First-principles data

When the bond-breaking step (CH₃)₂NNH₂* → N(CH₃)₂* + NH₂* on Ru(0001) with a pre-adsorbed (Cp) layer of 1.9 nm⁻² (periodic surface cell of 1.59 square nanometres) is calculated with rev-vdW-DF2 (remark: this method missed its lab check on clean surfaces' barriers; any barrier to entering the layer is left out), the apparent activation barrier, referenced to the gas-phase reactant is -0.91 eV.